Calculated properties

| compound | symmetry | theory | remark | formation energy [eV per atom] |
|---|---|---|---|---|
| Hf2Ta2S5Se3 | P3m1 | r2SCAN+D3(BJ) | - | -1.40 |
| PbGe$_{7}$SeTe$_{7}$ | Cm | PBEsol | - | -0.13 |
| NbVSe5 | P4/nmm | r²SCAN | - | -0.46 |
| Sc$_{2}$GeSe$_{4}$ | C2/m | HSE06 | - | -1.41 |
| VSi$_{3}$C$_{4}$ | R3m | SevenNet-l3i5 (machine-learned potential) | - | -0.11 |
| CaAs | Fm-3m | r2SCAN+D3(BJ) | doubtful: it includes the strain energy of another functional's geometry | -0.92 |
| KReBr$_{6}$ | R-3 | PBEsol | - | -0.76 |
| RbSmO2 | R-3m | MACE-MPA-0 (machine-learned potential) | - | -2.74 |